Computed values

crystal & system & method & remark & quadrupole coupling C_Q of ¹⁷O [MHz] \\
\hline
low-density a-InGaZnO$_{4}$ model with ρ = 5.24 g·cm⁻³ & O atom (bonded to 1 In, 1 Ga and 1 Zn; 2.94 Å from the defect) at an O vacancy holding one H (charge +1; as H on metal; the missing O was bonded to 1 In, 1 Ga and 1 Zn; nearest metals Zn at 1.9 Å, In at 2.2 Å, Zn at 2.7 Å, Ga at 2.9 Å and In at 3.2 Å) & HSE06 on r2SCAN geometries & such values missed their lab check; a learned potential made the glass & 5.95 \\